{"compound": "RbCdIrCl6", "space_group": "P312", "system": "(11-20) surface, 6.5 Å film", "method": "HSE06 hybrid DFT", "E_vac − E_VBM [eV]": 7.19}
{"compound": "UAsS", "space_group": "I4/mmm", "system": "neutral vacancy on the As sublattice, 30-atom cell, chemical potentials of the pure elements", "method": "r2SCAN meta-GGA", "remark": "doubtful", "formation energy E_f [eV]": 1.10}
{"compound": "SrNi2As2O8", "space_group": "R-3", "system": "neutral vacancy on the Ni sublattice, simulation box of 52 atoms", "method": "r2SCAN meta-GGA", "net spin magnetic moment per cell [μ_B]": 12, "maximum spin magnetic moment on a single atom [μ_B]": 1.627}
{"compound": "H6AsNO4", "space_group": "I-42d", "system": "Si substituting for As, 1 in 4", "method": "AM05", "net spin magnetic moment per cell [μ_B]": 1}
{"compound": "(11-20) Mg2HgZnTe4 surface", "space_group": "P3m1", "system": "t_film = 11.2 Å", "method": "AM05", "remark": "doubtful: it includes the strain energy of another functional's geometry", "surface formation energy [J/m²]": 0.25}
{"compound": "CaLa13Zr2", "space_group": "P4/mmm", "system": "far pair", "method": "r2SCAN meta-GGA", "minimum Ca–Ca separation [angstrom]": 7.325}
{"compound": "(100) ZrS surface", "space_group": "P4/nmm", "system": "t_film = 5.4 Å", "method": "MS1", "remark": "doubtful: it includes the strain energy of another functional's geometry", "surface formation energy [J/m²]": 1.34}
{"compound": "In2MnZr2Se6", "space_group": "C2/m", "method": "r2SCAN meta-GGA", "minimum atomic pair distance r_min [angstrom]": 2.702}
{"compound": "Fe3Ga", "space_group": "I4/mmm", "method": "GGA-PBEsol", "calculated Eg [eV]": 0.00}
{"compound": "W3MoS6Se2", "space_group": "Imm2", "system": "Cl substituting for Se, 1 in 4", "method": "HSE06+D3(BJ)", "remark": "doubtful: it includes the strain energy of another functional's geometry", "energy of substitution [eV]": 1.32}
{"compound": "Ti3VFe4", "space_group": "P4/mmm", "system": "Co substitutional on Fe (8-fold site), 1 out of 16", "method": "MACE-MPA-0 (machine-learned potential)", "energy of substitution [eV]": 0.00}
{"compound": "Y2NiN2", "space_group": "I4/mmm", "method": "GGA-PBEsol", "D(E) averaged from about 0.4 eV below to about 0.4 eV above EF [states/eV per atom]": 0.327}